Computed values

InF3 surface with (01-12) orientation, ligand transfer F* + TiCl4 → Cl* + TiFCl3, which hands Cl to a top In atom (originally bonded to 6 F; already with 2 Cl in place of as many F), surface area of 1.17 nm² per cell; r2SCAN+rVV10 (remark: the ligand ends on another atom); product Cl-In separation across the intended bond: 4.50 Å